DFT results

| Compound | Space group | System | Method | Remark | Result |
|---|---|---|---|---|---|
| substitutional N on one Al site 2.9 Å below the Al-terminated NiAl(100) surface | - | N moves off-site on relaxation | RPBE on rescaled rev-vdW-DF2 geometries | the same calculation in rev-vdW-DF2 missed its lab check on pure metals; the clean slab may be magnetic; run without spin, though it may be magnetic; a host atom moved far off its site; metastable, as a structure with a displaced host atom lies lower | substitution energy (N taken from gaseous NH3 minus 3/2 H2, Al returned to solid Al) 3.45 eV |
| reaction SiH3SiH* → SiH3* + SiH* on Si/Ti-terminated C54-TiSi2(131) (axes a < b < c) | - | - | harmonic transition-state theory on RPBE//rev-vdW-DF2 | an adsorbate has partly split | log10 of the forward rate constant in s⁻¹ (200 °C) 11.4; log10 of the forward rate constant in s⁻¹ (300 °C) 11.6; log10 of the forward rate constant in s⁻¹ (400 °C) 11.8 |
| gas-phase electron-impact dissociative ionization GeCl(NH2)2 + e⁻ → NH2⁺ + GeCl(NH2) + 2e⁻ | - | - | PBE0-D3(BJ)//ωB97X-D3(BJ) | not checked against measurements | thermochemical threshold energy at 0 K 12.57 eV |
| alpha-aluminum(III) oxide | - | antimony dopant on an aluminum site, charge +1, spin 1/2, about C3 symmetry, nucleus: Al with 6 O at 1.83 to 2.03 Å, 2.86 Å from the atom with the most spin | HSE | this charge is never the stable one; the isotropic part lacks core polarization | isotropic ²⁷Al hyperfine coupling a -2.51 MHz; axial ²⁷Al hyperfine coupling b (A∥ = a + 2b) 0.34 MHz |
| wurtzite GaN with 4.17% Mg and 4.17% Ti on the cation sublattice | - | 0 GPa, Ga44Mg2Ti2N48 quasirandom supercell, single configuration, one polar domain | r²SCAN | not checked against measurements | elastic constant C11 345 GPa; elastic constant C12 132 GPa; elastic constant C13 99 GPa; elastic constant C33 371 GPa; elastic constant C44 93 GPa |
| dissociation of adsorbed CH3NH2 into adsorbed CH3 and NH2 on the Si-terminated NbSi2(10-12) surface | - | - | optB88-vdW//rev-vdW-DF2 | the same calculation in rev-vdW-DF2 missed its lab check | energy of the transition state relative to the gas-phase reactant 0.57 eV |
| chlorine occupying one sulfur site in a single layer of 2H-WS2 in vacuum with both in-plane lattice constants reduced by 2% | - | - | HSE | not checked against measurements | formation energy when neutral (from Cl2 gas and α-S) 1.85 eV |
| aqueous cleavage of the Si-O bond of Si(C3H7)(OH)2-OSiH3 (a cluster model of a low-k film or a silane's monolayer) by HF with H3O⁺ | - | 3 additional explicit water molecules, 1 M preassociated etchant, associative pathway | ωB97M-V/SMD//B3LYP-D4 | this method missed its lab check; the change with temperature is unreliable | Gibbs energy barrier at 80 °C (largest rise from the reactants or any minimum reached first) 78.8 kJ/mol; log10 of the Eyring rate per bond in s⁻¹ (80 °C, 1 mol/L of preassociated etchant) 1.2 |
| pristine Al(111) | - | surface Al atom (bonded to 7 Al, and to Cl and Hf of the adsorbate; 0.3 Å above the adsorbate-free surface's top heavy atom) beside intact adsorbed HfCl4, areal coverage of 0.91 per square nanometer | r2SCAN+rVV10 | - | shortest bond length Al-Al 2.82 Å; longest bond length Al-Al 3.02 Å; bond length Al-Cl (to the adsorbate) 2.38 Å; bond length Al-Hf (to the adsorbate) 3.23 Å |
| amorphous SiO2 with 4.1×10¹⁴ OH/cm² | - | reaction O-H* + Si2H6 → O-SiH3* + SiH4, 1.45 nm² slab cell, gas phase at 10 Pa | transition-state theory on HSE06-D3(BJ)//r2SCAN+rVV10 | r2SCAN+rVV10 missed its lab check on sticking probabilities; a higher saddle may lie on the way; an unconfirmed saddle; one patch of a glass that a learned potential made; the slab has a lower form; with estimated vibrations | log10 of the rate constant of the reaction from the adsorbed state in s⁻¹ (250 °C) -6.2 |
| gaseous fluorodimethylaluminium (AlMe2F) | - | Al atom (bonded to F and 2 C), isolated-molecule calculation | r2SCAN ΔSCF on r2SCAN+rVV10 geometries | its lab check passed, but lacked some of these elements; its calibration, in a metal, may not carry over | core-level Al 2p3/2 binding energy (from the vacuum level, calibrated to one measured line) 80.47 eV |
| non-crystalline In-Ga oxide of metal composition In:Ga = 1:2 | - | O atom (bonded to 1 In and 3 Ga; to 1 In and 2 Ga without the defect; 3.09 Å from the defect) at an O vacancy (charge 0; the missing O was bonded to 2 In and 2 Ga; nearest metals Ga at 1.8 Å, In at 1.8 Å, Ga at 2.2 Å, In at 2.8 Å and Ga at 3.5 Å) | r²SCAN | such values missed their lab check; a learned potential made the glass; includes a lasting rearrangement of the glass; the sign means little, as η is near 1 | quadrupole coupling C_Q of ¹⁷O 2.70 MHz; field-gradient asymmetry η 0.92 |
| CH2C(O)CHC(CH)O* on Rh(111) | - | - | rev-vdW-DF2 | this method missed its lab check | formation energy (against CH4(g), H2O(g) and H2(g)) 5.54 eV |
| bare W(110) surface | - | reaction Ru(EtCp)2 → C14H17Ru* + H* (by C-H scission; Ru(EtCp)2 = bis(ethylcyclopentadienyl)ruthenium) at a full inhibitor layer of butylphosphonic acid (bound by BuPO3H2 → PC4H10O3* + ½ H2; 5.4 per nm²), less one molecule per cell,, 1.48 nm² supercell | rev-vdW-DF2//r2SCAN+rVV10 | not checked against measurements; the reference layer relaxed to a lower form | reaction energy (from the separated reactants to the adsorbed products) 1.33 eV |
| gas-phase reaction Ti(OMe)4 + H2S → Ti(OMe)3(SH) + MeOH | - | - | ωB97M(2)//PBE0-D3(BJ) | not checked against measurements; the saddle lies below the separated products; the barrier from the reactants' complex may be much higher | activation enthalpy at 298 K (one step, from separated reactants) 27.0 kJ/mol |
| monoclinic hafnium(IV) oxide | P2_1/c, #14 | boron interstitial defect, total magnetic moment 1 μB for q = -2 and 0 μB for q = -3, metastable configuration at q = -3 | DD-r2SCAN | one charge is never the lowest (negative U); the host also self-traps holes; such values missed their lab check | vertical emission energy if radiative (hole capture at charge -3) 4.32 eV; vertical photoionization energy (hole release from charge -2) 6.40 eV |
| a shorted capacitor of wurtzite AlN (0001) between Ir(111) electrodes | - | 8 cation planes thick, fcc Ir strained to fit the film, abrupt single-domain model, at the interface that the polarization points away from | r2SCAN+rVV10 | not checked against measurements | areal density of contacts from the film's N to the electrode's Ir 12.0 per nm²; shortest length of contacts from the film's N to the electrode's Ir 2.20 Å; mean length of contacts from the film's N to the electrode's Ir 2.20 Å; areal density of contacts from the film's Al to the electrode's Ir 12.0 per nm²; shortest length of contacts from the film's Al to the electrode's Ir 2.80 Å; mean length of contacts from the film's Al to the electrode's Ir 2.80 Å |
| aqueous-phase [VOF3(H2O)2] | - | distorted coordination octahedron, total spin 0 | B3LYP-D4/C-PCM with no outer waters | - | shortest bond length from V to F 1.771 Å; longest bond length from V to F 1.792 Å; bond length from V to oxo 1.565 Å; shortest bond length from V to water 2.130 Å; longest bond length from V to water 2.369 Å |
| Si₂O≡Si• centre near the interface of SiO2 on Si0.75Ge0.25(001) pseudomorphically strained to Si | - | 0.7 Å into the Si0.75Ge0.25 from interface 2, total charge -1, reaction: Si-H + H in a bond of the channel → bare Si + H2 | HISS | one path at one site in one model; the bonds that change differ from those named; the same calculation in HSE06 missed its lab check | forward barrier 1.22 eV |
| interstitial H near the interface of amorphous Al2O3 on amorphous SiO2 | - | 5.1 Å into the amorphous SiO2 from interface 1, bonded to 1 O at charge +1, bonded to 1 Si at charge -1 | r²SCAN | one site in one model; a metastable level in HSE06; its depth differs with its charge; the same calculation in HSE06 missed its lab check | transition level above valence band of amorphous Al2O3 (+1/0) 4.09 eV; transition level above valence band of amorphous Al2O3 (0/-1) 1.58 eV |
| the reaction SiCl3F* → SiCl3* + F* on Si-terminated CoSi2(111) | - | - | harmonic transition-state theory on rev-vdW-DF2 | this method missed its lab check on barriers | log10 of the forward rate constant in s⁻¹ (200 °C) -0.8; log10 of the forward rate constant in s⁻¹ (300 °C) 1.5; log10 of the forward rate constant in s⁻¹ (400 °C) 3.1; log10 of the backward rate constant in s⁻¹ (300 °C, per site at unit coverages) -3.1; log10 of the reaction probability per collision from the gas (300 °C) -11.6 |
| MoCl2Br2⁻ + Br dissociation channel of electron attachment to an isolated MoCl2Br3 molecule | - | - | ωB97M-V//ωB97X-D3(BJ) | not checked against measurements; unsure, as CCSD(T) disagrees | thermochemical threshold energy at 0 K -2.04 eV |
| gaseous NFBr2 | - | name: dibromofluoroamine | B2GP-PLYP-D3(BJ)//ωB97X-D3(BJ) | not checked against measurements | adiabatic ionization energy 9.76 eV; vertical electron affinity 1.15 eV; adiabatic electron affinity (the anion is much stretched) 2.39 eV; anion vertical detachment energy (the anion is much stretched) 3.38 eV |
| the reaction CH3C(N)NC(CH2)CH2O* → CH3C(N)NC(CH2)CH2* + O* on Cu(111) | - | - | harmonic transition-state theory on optB88-vdW//rev-vdW-DF2 | the same calculation in rev-vdW-DF2 missed its lab check on barriers | log10 of the forward rate constant in s⁻¹ (200 °C) 3.0; log10 of the forward rate constant in s⁻¹ (300 °C) 4.6; log10 of the forward rate constant in s⁻¹ (400 °C) 5.8; log10 of the backward rate constant in s⁻¹ (300 °C, per site at unit coverages) 6.8 |